Simulation summary

GFN1-xTB (tight binding) gives Al4SbPAs2 [Pm] (+1.5% uniaxial strain along [001]) an elastic strain energy of 1.095 meV atom⁻¹ and an axial stress under uniaxial loading (tensile positive) of 1.061 GPa. PET-OMat-S (machine-learned potential) gives BiPbGeTaO6 [F-43m] a lowest zone-centre optic mode frequency (negative when imaginary) of -236.5 cm-1. SevenNet-l3i5+D3(BJ) (machine-learned potential) gives K$_2$CdF$_2$Cl$_2$ [P4/mmm] an elastic constant C$_{11}$ of 58.68 GPa, an elastic constant C$_{12}$ of 14.07 GPa, an elastic constant C$_{13}$ of 5.30 GPa, an elastic constant C$_{33}$ of 22.87 GPa and an elastic constant C$_{44}$ of -1.57 GPa. RPBE predicts that Li$_7$VO$_6$ [R3] (remark: doubtful) has a m$_e$* of 2.22 m0.